Simulation summary

tetragonal Zn₂AgTlS₄ (space group I4̄2m) by r2SCAN meta-GGA -> binding energy of a hydrogen-like donor 13.9 meV, orbital radius of a hydrogen-like donor 43.9 Å, static permittivity that screens a point charge 11.7
cubic ordered In₀.₇₅Ga₀.₂₅P (space group P4̄3m) by r²SCAN+rVV10 -> binding energy of a hydrogen-like donor 8.5 meV, orbital radius of a hydrogen-like donor 68.5 Å, static permittivity that screens a point charge 12.4
tetragonal In₂TeS₂ (space group I4₁md) by r²SCAN+rVV10 -> binding energy of a hydrogen-like donor 51.7 meV, orbital radius of a hydrogen-like donor 17.0 Å, static permittivity that screens a point charge 8.3
tetragonal ordered ZnTe₀.₂Se₀.₈ (space group I4̄) by r2SCAN meta-GGA -> binding energy of a hydrogen-like donor 18.0 meV, orbital radius of a hydrogen-like donor 40.7 Å, static permittivity that screens a point charge 9.8
tetragonal ordered Mg₀.₈Hg₀.₂Se (space group I4̄m2) by r²SCAN+rVV10 -> binding energy of a hydrogen-like donor 40.6 meV, orbital radius of a hydrogen-like donor 19.8 Å, static permittivity that screens a point charge 9.1
hexagonal ZnTe (space group P6₃mc) by r²SCAN+rVV10 -> binding energy of a hydrogen-like donor 16.3 meV, orbital radius of a hydrogen-like donor 43.8 Å, static permittivity that screens a point charge 10.0
monoclinic Ga₃Cu₃Te₄Se₂ (space group C2) by r²SCAN+rVV10 -> binding energy of a hydrogen-like donor 6.3 meV, orbital radius of a hydrogen-like donor 87.0 Å, static permittivity that screens a point charge 13.1
rhombohedral GaCdSbS (space group R3m) by r²SCAN+rVV10 -> binding energy of a hydrogen-like donor 10.3 meV, orbital radius of a hydrogen-like donor 57.3 Å, static permittivity that screens a point charge 12.2
tetragonal CuYOSe (space group P4/nmm) by r2SCAN meta-GGA -> binding energy of a hydrogen-like donor 13.2 meV, orbital radius of a hydrogen-like donor 29.3 Å, static permittivity that screens a point charge 18.7
tetragonal BeCdSe₂ (space group I4̄2d) by r²SCAN+rVV10 -> binding energy of a hydrogen-like donor 31.4 meV, orbital radius of a hydrogen-like donor 24.6 Å, static permittivity that screens a point charge 9.3
tetragonal Ga₇CuAs₆Te₂ (space group P4̄m2) by r2SCAN meta-GGA -> binding energy of a hydrogen-like donor 2.9 meV, orbital radius of a hydrogen-like donor 175.5 Å, static permittivity that screens a point charge 14.2
K3GaS3 (space group P21/c) by r2SCAN meta-GGA -> binding energy of a hydrogen-like donor 87.9 meV, orbital radius of a hydrogen-like donor 9.7 Å, static permittivity that screens a point charge 9.2
HgZn2Te3 (space group Imm2) by r²SCAN+rVV10 -> binding energy of a hydrogen-like donor 5.6 meV, orbital radius of a hydrogen-like donor 95.3 Å, static permittivity that screens a point charge 13.5
orthorhombic Fr₃Sb₂Cl₉ (space group Pnma) by r²SCAN+rVV10 -> binding energy of a hydrogen-like donor 105.78 meV, orbital radius of a hydrogen-like donor 6.4 Å, static permittivity that screens a point charge 12.0
monoclinic Al₂Ge₂O₇ (space group C2/c) by r2SCAN meta-GGA -> binding energy of a hydrogen-like donor 139.4 meV, orbital radius of a hydrogen-like donor 7.2 Å, static permittivity that screens a point charge 7.3
tetragonal ordered ZnSe₀.₈S₀.₂ (space group I4̄m2) by r2SCAN meta-GGA -> binding energy of a hydrogen-like donor 23.2 meV, orbital radius of a hydrogen-like donor 33.2 Å, static permittivity that screens a point charge 9.3